Calculated properties

Formula; Symmetry; Case; Method; Remark; Result
non-crystalline In-Zn oxide of metal composition In:Zn = 2:1; -; "In atom (with a share of the trapped electrons; neighbours O at 2.14, 2.16 and 2.16 Å; H at 2.01 Å; nearest metal Zn at 2.76 Å; 1.71 Å from the defect) at an O vacancy holding one H (charge -1; as H on metal; the missing O was bonded to 4 In; nearest metals In at 1.7 Å, In at 2.4 Å, In at 2.5 Å, In at 2.5 Å and Zn at 2.8 Å)"; r²SCAN; "a learned potential made the glass; it may ionize in a larger cell; metals trap two of the electrons, and in HSE06 such forms are almost never as stable as charge +1; includes a lasting rearrangement of the glass"; excess s-electron population in the atomic sphere over that of the same atom in the absence of the defect 0.09
non-crystalline In-Ga oxide of metal composition In:Ga = 1:5; -; O atom (neighbours Ga at 1.87 Å (which has 4 O), Ga at 1.89 Å (5 O), Ga at 1.99 Å (5 O)), defect-free, quenched sample 5; r²SCAN; "not checked against measurements; a learned potential made the glass"; O 1s binding energy shift in the initial-state approximation, relative to the O mean in the pristine film -0.06 eV
4H-SiC; P63mc; oxygen–gallium defect pair (O_i–Ga_Si), 4H polytype, charge 0, spin 1/2, on the quasi-cubic site of Si, about Cs symmetry, nucleus: C with 3 Si at 1.86 to 1.88 Å and 1 Ga at 1.96 Å, 3.11 Å from the atom with the most spin; HSE; -; "isotropic ¹³C hyperfine coupling constant 28.2 MHz; ¹³C anisotropic hyperfine parameter b (A∥ = a + 2b) 4.88 MHz; N↑ − N↓ in the atom's Voronoi cell 0.048 electrons; site-projected net spin of s character (PAW sphere) 0.005 electrons; local p-channel spin population (PAW-sphere projection) 0.026 electrons"
exchange reaction RhF6(g) + Ga(CH3)3(g) → Rh(CH3)F5(g) + Ga(CH3)2F(g); -; -; PW6B95-D3(BJ)//ωB97X-D3(BJ); "not checked against measurements; a species has a lower, rearranged form; a species is a high-lying quartet, not what would really form"; 298 K reaction enthalpy -211.2 kJ mol⁻¹
amorphous SiO2 bearing free OH, reconstructed and then loaded with 5.5 HF per square nanometre; -; recoil ejection of OSiF2(OH) from the surface, kick along the outward normal to the group OSiF2(OH) as a whole, which has 1 O-Si bond to the surface and whose O lies 2.54 Å below the highest atom, 1.45 nm² cell at 0 K, one trajectory after a recoil of 14.4 eV; r2SCAN molecular dynamics; a learned potential made the glass; "sphere-integrated magnetic moment on the OSiF2(OH) fragment after 134.36 fs 0.65 Bohr magnetons; sphere-integrated magnetic moment on the OSiF2(OH) fragment after 166.43 fs 0.15 Bohr magnetons; sphere-integrated magnetic moment on the OSiF2(OH) fragment after 203.07 fs 0.58 Bohr magnetons"
non-crystalline In-Ga oxide of metal composition In:Ga = 3:1; -; In atom (bonded to 6 O at 2.01 to 2.37 Å), defect-free, quenched sample 6; r2SCAN with semicore states; "such values missed their lab check, which had only other elements; a learned potential made the glass"; ¹¹⁵In quadrupolar coupling constant C_Q -253 MHz
amorphous HfO2 with 6.7 F per nm²; -; N atom (bonded to N and O) of intact adsorbed N2O, coverage 0.84 per nm²; PBEsol ΔSCF on r2SCAN+rVV10 geometries; "not checked against measurements; one small patch, and a learned potential made the glass; the surface is metastable, as it has a lower form; less sure, as electrons probably drifted into a level that the hole pulls down"; core-level N 1s binding-energy shift (relative to N bonded to N and O in gaseous N2O) -1.00 eV
a single Mg adatom at a close-packed step of Nb(110); -; -; transition-state theory on PBEsol; "the same calculation in r2SCAN+rVV10 missed its lab check on barriers; only a scale, as the barrier is under 3 kT"; single-path hop rate of a step-attached adatom along the step foot at 400 °C 2.2e+11 s⁻¹